First-principles data

| compound | space group | case | functional | remark | result | measured |
|---|---|---|---|---|---|---|
| MnNa2O4Si | Pc | - | HSE06 | - | calculated largest Eg near the Fermi energy 3.555 eV; calculated electronic gap between occupied and empty levels 3.555 eV; maximum site-projected spin moment 4.517 μ_B | - |
| GeLa2MoO8 | I-4 | - | r2SCAN | - | calculated largest Eg near the Fermi energy 2.853 eV; calculated electronic gap between occupied and empty levels 2.853 eV | - |
| CCdN2 | R-3m | - | DSH | - | calculated largest Eg near the Fermi energy 4.486 eV; calculated electronic gap between occupied and empty levels 4.486 eV | - |
| Ba2MgGe2O7 | P-421m | In substituting for Ge, 1 in 4 | r2SCAN | - | calculated largest Eg near the Fermi energy 3.597 eV; calculated electronic gap between occupied and empty levels 0.063 eV | - |
| RbAgSiF6 | P312 | neutral O interstitial, 27-atom cell | r2SCAN0 | - | calculated largest Eg near the Fermi energy 3.136 eV; calculated electronic gap between occupied and empty levels 2.493 eV; net spin magnetization integrated over the cell 2 μ_B; maximum site-projected spin moment 1.075 μ_B | - |
| CrInS3 | - | neutral S vacancy defect (Vac_S) (next to 1 Cr and 2 In) in a sheet, 20-site supercell | HISS | - | calculated largest Eg near the Fermi energy 1.658 eV; calculated electronic gap between occupied and empty levels 1.658 eV; net spin magnetization integrated over the cell 12 μ_B; maximum site-projected spin moment 3.060 μ_B | - |
| In2N8Sc3Y3 | Pm | Ge dopant on an In site (Ge_In) (site 1 of 2), 1 out of 4 | PBEsol | doubtful: the moment doesn't fit the electron count, so bands are partly filled on this k-mesh | calculated largest Eg near the Fermi energy 0.479 eV; calculated electronic gap between occupied and empty levels 0.000 eV | - |
| MoO4Zn | P2/c | Br dopant on an O site (Br_O) (2-fold site), 1 out of 16 | GW (G₀W₀@r2SCAN) | - | calculated largest Eg near the Fermi energy 2.575 eV; calculated electronic gap between occupied and empty levels 2.575 eV | undoped MoO4Zn (wolframite, P2/c): band gap = 3.22 eV |
| AsIn6P4Sb | C2 | neutral P vacancy defect (Vac_P) (site 1 of 4), 36-site supercell | HSE06 | - | calculated largest Eg near the Fermi energy 0.352 eV; calculated electronic gap between occupied and empty levels 0.000 eV | - |
| BaAgBiSe3 | P21/m | Sb substituting for Bi, 1 in 4 | B1WC | - | calculated largest Eg near the Fermi energy 1.557 eV; calculated electronic gap between occupied and empty levels 1.557 eV | - |
| AlAs3B2 | P3m1 | - | r2SCAN | - | calculated largest Eg near the Fermi energy 0.622 eV; calculated electronic gap between occupied and empty levels 0.622 eV | - |
| Ga2InP3 | C2 | neutral In self-interstitial (In_i), 36-site supercell | r2SCAN | - | calculated largest Eg near the Fermi energy 0.934 eV; calculated electronic gap between occupied and empty levels 0.000 eV | - |